Hf3ZrS8 (space group P2/m) was studied in HSE06, where its formation energy from the elements equals -1.61 eV atom⁻¹.

trigonal Ag<sub>2</sub>BaS<sub>2</sub> (space group P-3m1, #164) was studied in PBEsol, where its formation energy from the elements equals -0.91 eV atom⁻¹.

tetragonal TiMgCs<sub>2</sub>Te<sub>4</sub> (space group I-42m, #121) was studied in PBEsol, where its formation energy from the elements equals -0.86 eV atom⁻¹.

rhombohedral IrRh<sub>3</sub>Mg<sub>4</sub> (space group R-3m, #166) was studied in BEEF-vdW, where its formation energy from the elements equals -0.44 eV atom⁻¹.

rhombohedral Zn<sub>7</sub>S<sub>6</sub>Se (space group R3m, #160) was studied in PBEsol, where its formation energy from the elements equals -0.80 eV atom⁻¹.

Within optB86b-vdW, orthorhombic Au<sub>3</sub>Ru (space group Cmmm, #65) is found to have a formation energy from the elements of 0.32 eV atom⁻¹.

tetragonal Co<sub>2</sub>CsP<sub>2</sub> (space group I4/mmm, #139) was studied in RPA@r2SCAN (remark: doubtful: it includes the strain energy of another functional's geometry), where its formation energy from the elements equals -0.51 eV atom⁻¹.

tetragonal Zn<sub>6</sub>Au<sub>3</sub>CdRh<sub>2</sub> (space group I4mm, #107) was studied in r2SCAN, where its formation energy from the elements equals -0.28 eV atom⁻¹.

Within PBEsol, vacancy-ordered double perovskite RuCs<sub>2</sub>Br<sub>6</sub> is found to have a formation energy from the elements of -1.16 eV atom⁻¹.

Within HSE06, tetragonal SnZn<sub>2</sub>CaSi (space group I-4m2, #119) is found to have a formation energy from the elements of -0.17 eV atom⁻¹.

Within r2SCAN, AlAs (space group Pa-3) is found to have a formation energy from the elements of -0.46 eV atom⁻¹. In experiments on AlAs (F-43m), the formation enthalpy is -28 kcal/mol.

Within r2SCAN, cubic RhMn<sub>3</sub> (space group Pm-3m, #221) (remark: doubtful: a missing or small moment may come from starting with too little spin, or none) is found to have a formation energy from the elements of 0.40 eV atom⁻¹.

Within LDA, tetragonal Zn<sub>5</sub>S<sub>4</sub>Te (space group I-4, #82) (remark: doubtful: it includes the strain energy of another functional's geometry) is found to have a formation energy from the elements of -0.77 eV atom⁻¹.

tetragonal Al<sub>2</sub>Ag<sub>2</sub>La (space group I4/mmm, #139) was studied in SevenNet-l3i5 (machine-learned potential), where its formation energy from the elements equals -0.39 eV atom⁻¹.

monoclinic LaO<sub>2</sub> (space group C2/m, #12) was studied in MS2 (remark: doubtful: it includes the strain energy of another functional's geometry), where its formation energy from the elements equals -3.12 eV atom⁻¹.

alpha-Ga<sub>4</sub>GeO<sub>8</sub> was studied in MACE-MPA-0 (machine-learned potential), where its formation energy from the elements equals -1.97 eV atom⁻¹.